Within rSCAN, SrNiRuSiGe (C2221, orthorhombic) (remark: doubtful: it includes the strain energy of another functional's geometry) is found to have an energy of mixing from SrNiRuGe2 and SrNiRuSi2 in the I-4m2 structure of -3.713 meV/atom.